binary-encounter-Bethe (BEB) theory on Hartree-Fock orbitals with an ωB97M-V threshold run on gaseous SiPh(OMe), name: methoxo(phenyl)silicon (remark: not checked against measurements) finished: total electron-impact ionization cross section Q_ion(70 eV) = 20.2 Å², total electron-impact ionization cross section Q_ion(100 eV) = 19.5 Å², total electron-impact ionization cross section Q_ion(200 eV) = 15.4 Å², total electron-impact ionization cross section Q_ion(500 eV) = 8.99 Å², total electron-impact ionization cross section Q_ion(1000 eV) = 5.45 Å²
ωB97M(2)//PBE0-D3(BJ) run on the gas-phase reaction Ga(NMe2)(OiPr)2 → Ga(NMe2)(OiPr) + OiPr (remark: not checked against measurements) finished: bond dissociation enthalpy (BDE) at 298 K = 383.4 kJ mol⁻¹